Calculated properties

r2SCAN gives Li2 O6 Te1 Ti1 [Pnn2] a density of 4.53 g/cm^3, a signed distance to the hull of all other phases (positive above) of -15 meV/atom and a cohesive energy per atom of 4.90 eV/atom.

r²SCAN+U gives Co2 Ge1 O4 [Fd-3m] a density of 5.84 g/cm^3 and a signed distance to the hull of all other phases (positive above) of -14 meV/atom.

r2SCAN predicts that B7 P1 Ru8 [P-6m2] has a density of 9.04 g/cm^3, a cohesive energy per atom of 6.42 eV/atom and an electronic density of states at the Fermi level N(EF) of 0.306 per eV per atom.

r2SCAN gives Li1 Pr1 Pt1 Sn1 [Cmc21] a density of 8.77 g/cm^3, a signed distance to the hull of all other phases (positive above) of 6 meV/atom and an electronic density of states at the Fermi level N(EF) of 0.27 per eV per atom.